With r2SCAN, we obtain for MnFe2Ni8 (space group C2/m) (remark: doubtful: it includes the strain energy of another functional's geometry) an E_f of -0.10 eV atom⁻¹.